Crystal; Theory; Largest principal value of the long-wavelength refractive index n∞; E0 (Wemple-DiDomenico model) [eV]
wurtzite-stannite Li₂CdGeS₄; r2SCAN+rVV10 with the gap of HSE06, with independent particles; 2.18; 6.9